PdTl2Br3F (Amm2); r2SCAN+rVV10; energy above the convex hull 21 meV per atom; energy of cohesion 3.04 eV/atom; calculated density 6.53 g cm⁻³; formation energy per atom including spin-orbit coupling -0.916 eV/atom
K2NiWO2(PO4)2 (P41212); r2SCAN+U; P–O nearest-neighbor distance 1.51 Å; W–O nearest-neighbor distance 1.77 Å; Ni–O nearest-neighbor distance 2.03 Å; K–O nearest-neighbor distance 2.64 Å